{"formula": "Cu3P", "sg": "P63cm", "case": "S substituting for P, 1 in 6", "xc": "HSE06", "remark": "doubtful: it includes the strain energy of another functional's geometry", "substitution energy [eV]": 0.73}
{"formula": "Li2TaNbO6", "sg": "Pmm2, orthorhombic", "case": "sulfur incorporated on the oxygen sublattice (S_O) (next to 1 Nb), 1 of 18 replaced", "xc": "GW (G₀W₀@r2SCAN)", "calculated widest gap near the Fermi level [eV]": 2.879, "calculated gap between filled and empty levels [eV]": 2.879}
{"formula": "Sc2RhZn", "sg": "P4/mmm, tetragonal", "xc": "PBEsol", "lowest optical phonon at the zone centre (negative if imaginary) [cm⁻¹]": 122.7}
{"formula": "(100)-oriented Zr2PdSi2 surface", "sg": "Immm, orthorhombic", "case": "3.8-Å-thick slab", "xc": "HSE06", "density of states within about 0.2 eV of the Fermi level [states/eV per atom]": 0.718}